Formula  System  Method  Remark  E$_{t}$ − E$_{v}$ (+6/+5), a-La$_{2}$O$_{3}$ [eV]
V_O+NH near the interface of amorphous La$_{2}$O$_{3}$ on amorphous SiO$_{2}$  0.5 Å deep in a-La$_{2}$O$_{3}$, measured from interface 1  r2SCAN  one site in one model; one charge is only metastable; the glass itself may hold the carrier; the passivant doesn't stay bonded at the defect; a lower electronic state wasn't relaxed; includes a wider rearrangement of the stack; involves a charge at which the stack's own anions bond to each other; an unsure charge correction; its depth differs with its charge; the same calculation in HSE06 missed its lab check  -0.31